Simulation summary

At the DD-r2SCAN level, substitutional W on the Hf site (W_{Hf}) in HfZrO4 (HZO) [No. 7] (N↑ − N↓ equivalent to 3 μB at q = -1 and 2 μB at q = -2) (remark: one charge is never the lowest (negative U); the host also self-traps holes; such values missed their lab check) shows a FWHM at 0 K of the luminescence from hole capture by a centre of charge -2 of 0.51 eV.
According to transition-state theory on rev-vdW-DF2//r2SCAN+rVV10, benzoic acid adsorbed on bare TiN(100) slab (at a gas pressure of 10 Pa, in a 1.16 nm² simulation cell) (remark: not checked against measurements) has a lg θeq for molecular adsorption at 250 °C, with no reactions considered of -0.9.
At the transition-state theory on optB88-vdW//r2SCAN+rVV10 level, the reaction O-H* + HfCp2Me2 → O-Hf(C5H5)2Me* + CH4 (HfCp2Me2 = bis(cyclopentadienyl)dimethylhafnium) on a-SiO2 with an OH site density of 4.1 sites/nm² (at a gas pressure of 10 Pa, in a 1.45 nm² simulation cell) (remark: r2SCAN+rVV10 missed its lab check on sticking probabilities; a lower path may exist; one patch of a glass that a learned potential made; the slab has a lower form) shows a lg(r_net / s⁻¹) per site, competing pathways excluded, T = 150 °C of 4.1, a lg(r_net / s⁻¹) per site, competing pathways excluded, T = 250 °C of 4.1, a lg(r_net / s⁻¹) per site, competing pathways excluded, T = 350 °C of 4.1 and a lg(r_net / s⁻¹) per site, competing pathways excluded, T = 450 °C of 4.0.
According to LAK, Heusler LiNi2Sn (remark: not checked against measurements; the lattice has imaginary phonons at 295 K in one or more functionals) has a G/A (ballistic) across (001) of 0.988 ×10¹⁵ S/m², a G/A (ballistic) across (110) of 1.01 ×10¹⁵ S/m², a G/A (ballistic) across (111) of 1.05 ×10¹⁵ S/m² and a direction-averaged specific Sharvin conductance of 1.02 ×10¹⁵ S/m².
At the RPBE//rev-vdW-DF2 level, Mo(110) with adsorbed MoO2I (remark: the same calculation in rev-vdW-DF2 missed its lab check; a bond is so stretched that an adsorbate may be little more than its pieces; some starts fell apart, so it may be short-lived) shows an adsorption energy, with more negative values meaning stronger binding of -4.38 eV and an energy of formation from Mo(s), HI(g), H2O(g) and H2(g) of -3.12 eV.
According to DD-RSH-CAM, substitutional Mn on the Ga site (Mn_{Ga}) in α-gallium oxide [No. 167] has a r_min(Mn–O), charge state q = +1 of 1.88 Å, a Δr(Mn) from the lattice site, q = +1 of 0.13 Å, a r_min(Mn–O), charge state q = 0 of 1.89 Å, a Δr(Mn) from the lattice site, q = 0 of 0.04 Å, a r_min(Mn–O), charge state q = -1 of 2.04 Å and a Δr(Mn) from the lattice site, q = -1 of 0.12 Å.
At the rev-vdW-DF2 level, Ru(10-15) with adsorbed CH3C(O)NCH shows a length of the C–O bond in the adsorbed state of 1.29 Å.
At the B2GP-PLYP-D3(BJ)//ωB97X-D3(BJ) level, gaseous AsF2Cl (name: chlorodifluoroarsine) shows a vertical ionization energy of 11.83 eV.
At the r2SCAN-D4//ωB97X-D3(BJ) level, an intermediate of the gas-phase reaction Al(CH3CH(CH3)O)(CH3)2 + cyclo[OSiH2OSiH2OSiH2OSiH2] → Al(OSiH2OSiH2OSiH2OSiH2OCH(CH3)2)(CH3)2 (singlet, with both the old and the new bonds; second reactant: a molecular model of a siloxane ring of four Si; surface modeled: silica) (remark: not checked against measurements) shows an enthalpy minus the summed enthalpies of the isolated reactants, all at 298 K of -95.4 kJ/mol.
At the PBEsol ΔSCF on HSE06 geometries level, an O atom (bonded to 1 H at 0.99 Å, 1 Al at 1.83 Å and 1 Ga at 1.96 Å; bonded to the added H; at the interface) at an O vacancy with added 2 H (charge +4; 0.7 Å into the amorphous InGa3Zn2O8 from the interface) in a stack of amorphous Al2O3/amorphous InGa3Zn2O8 heterostructure (remark: atoms' shifts narrowly missed their lab check; one small model of the interface; includes a wider rearrangement of the stack; the passivant doesn't stay bonded at the defect) shows an O 1s core-level shift relative to the same atom in the defect-free structure of 2.98 eV, an initial-state part of the defect-induced O 1s BE shift (same atom, with vs. without the defect) of 2.40 eV and a ΔEB^final(O 1s), screening term only, vs. the same atom without the defect of 0.58 eV.
According to HISS, N on O's site in amorphous In-Ga-Zn oxide (In:Ga:Zn = 2:1:3) (at an O site originally bonded to Ga at 1.78 Å, Zn at 1.88 Å, Zn at 1.97 Å) (remark: a learned potential made the glass; not checked against measurements, and a related check on crystals missed; one site in one model) has a reaction energy for filling the oxygen vacancy with ½N2 (charge state 0 → -1, Fermi level at the CBM, negative if favorable) of 0.39 eV and a reaction energy for filling the oxygen vacancy with ½N2 (charge state +2 → -1, Fermi level at the CBM, negative if favorable) of -0.69 eV.
At the PBEsol ΔSCF on r2SCAN geometries level, the F-O pair (F_{N}–O_{N}) in wurtzite gallium nitride (charge +1, atom: Ga with 2 N at 2.00 Å, 1 O at 2.11 Å, 1 F at 2.43 Å and 1 Ga at 2.70 Å, 2.1 Å from the defect) (remark: such values missed their lab check, which had only other elements) shows a Ga 2p core-level shift relative to the perfect crystal of 0.36 eV.